Simulation summary

RuTeZr (Pnma, No. 62), (1 0 1) facet by r2SCAN meta-GGA -> work function Φ 3.66 eV
Al₅As₃S₃ (Pna2₁, No. 33) by HSE06 hybrid DFT -> theoretical direct gap Eg^dir 3.10 eV, theoretical energy gap including spin-orbit interaction 3.06 eV
O₄₆Sc₁₆W₇ (C2/m, No. 12) by r²SCAN+U -> formation energy per atom -3.17 eV/atom
BiC₂Hf₃Pb (P2/m, No. 10) by r2SCAN meta-GGA -> rigidity modulus 29 GPa, elastic modulus (E) 74 GPa
HfN₂W (P6₃/mmc, No. 194), O at infinite dilution by r2SCAN meta-GGA -> enthalpy of solution of O substituting for N -1.84 eV, E_sol(O_N) at the solubility limit 2.60 eV, ΔV per O-for-N substitution 0.7 Å^3
Co₂FePt (P4/mmm, No. 123) by r2SCAN meta-GGA -> maximum on-site magnetic moment 3.18 μ_B, magnetization 1.70 T, abs((N_↑ − N_↓)/(N_↑ + N_↓)) at EF 62 %, energy change from FM to the most stable non-FM ordering 144 meV per magnetic atom
Hf3Ni4Si4 (Immm) by r2SCAN meta-GGA -> atomic volume 13.8 Å3/atom
AlAuPd₆ (I4₁/amd, No. 141) by r2SCAN meta-GGA -> atomic volume 15.0 Å3/atom
BaAc4P4S (I4/m) by r2SCAN meta-GGA -> atomic volume 31.8 Å3/atom
CaLi₂O₂ (P-3m1, No. 164) by an optimally tuned hybrid -> theoretical band gap 7.80 eV
SnGe9 (P2/c), (010) surface by r²SCAN+rVV10 -> surface formation energy 1.21 J/m2
Ag₅Al₇Ba (Imm2, No. 44) by r2SCAN meta-GGA -> ρ_calc 5.92 g/cm^3, energy relative to the most stable decomposition products 28 meV/atom, cohesive energy of the solid 3.32 eV/atom, DOS at the Fermi level 0.24 per eV per atom